[DFT (LDA)] AsGa₂InSb₂ (space group P3m1), neutral Sb antisite on the As site (Sb_As), 24-atom cell: electronic density of states near the Fermi level (within about 0.4 eV) = 0.085 states/eV per atom
[DFT (LDA)] CGe₄Si₃ (space group P3m1): electronic density of states near the Fermi level (within about 0.4 eV) = 0.101 states/eV per atom
[DFT-r2SCAN] Hf5N5O2 (space group C2/m), neutral Hf vacancy (next to 5 N and 1 O), 36-atom cell: electronic density of states near the Fermi level (within about 0.4 eV) = 0.086 states/eV per atom
[DFT-PBEsol] Hf₃N₅Zr₂ (space group C2/m), O substituting for N (O_N) (next to 6 Hf), 1 in 15: electronic density of states near the Fermi level (within about 0.4 eV) = 0.320 states/eV per atom
[DFT-PBE] Nb₂O₈VW (space group Pmmm): electronic density of states near the Fermi level (within about 0.4 eV) = 0.495 states/eV per atom, DOS spin polarization near E_F = 34.29 %, largest atomic spin magnetic moment = 1.648 Bohr magnetons
[r2SCAN+D3(BJ)-ATM+SOC] TaMoS3Te (space group P3m1), neutral Ta interstitial, 24-atom cell (remark: doubtful): electronic density of states near the Fermi level (within about 0.4 eV) = 0.262 states/eV per atom
[DFT-PBE] Ge₂Ta (space group P3₂12), neutral Ge vacancy (V_Ge), 27-atom cell: electronic density of states near the Fermi level (within about 0.4 eV) = 0.324 states/eV per atom
[DFT-PBEsol] CSiZr₂ (space group Pmc2₁): electronic density of states near the Fermi level (within about 0.4 eV) = 0.305 states/eV per atom
[DFT-PBEsol] Co₂Ta (space group Fd3̄m): electronic density of states near the Fermi level (within about 0.4 eV) = 1.390 states/eV per atom, DOS spin polarization near E_F = -10.43 %, largest atomic spin magnetic moment = 0.302 Bohr magnetons
[AM05] AlAsInSb (space group R3m), neutral In antisite on the As site (In_As), 28-atom cell: electronic density of states near the Fermi level (within about 0.4 eV) = 0.428 states/eV per atom
[DFT-PBEsol] C₃Ge₃Si₅Sn (space group P1), As substituting for Ge (As_Ge) (site 1 of 3), 1 in 6: electronic density of states near the Fermi level (within about 0.4 eV) = 0.144 states/eV per atom
[DFT-r2SCAN] HfO₄W (space group Pc), N substituting for O (N_O) (site 4 of 4), 1 in 16: electronic density of states near the Fermi level (within about 0.4 eV) = 0.348 states/eV per atom
[DFT (LDA)] CN₂Zr₃ (space group P3̄m1), neutral Zr vacancy (V_Zr) (site 3 of 3), 36-atom cell: electronic density of states near the Fermi level (within about 0.4 eV) = 0.243 states/eV per atom
[DFT-r2SCAN] CoRh (space group P6̄m2), Ni substituting for Co (Ni_Co), under +2% of biaxial strain in the (0001) plane, 12.5% Ni: electronic density of states near the Fermi level (within about 0.4 eV) = 0.828 states/eV per atom, DOS spin polarization near E_F = -43.85 %, total spin magnetic moment of the cell = 20.93 Bohr magnetons, largest atomic spin magnetic moment = 2.202 Bohr magnetons
[DFT-PBE] δ′-NTi₂ (space group I4₁/amd), O substituting for N (O_N), 1 in 10 (remark: doubtful: the differences between the cells may be largely numerical noise or rounding): electronic density of states near the Fermi level (within about 0.4 eV) = 0.510 states/eV per atom
[DFT-PBE] Y3Cu2 (space group P63/m): electronic density of states near the Fermi level (within about 0.4 eV) = 1.119 states/eV per atom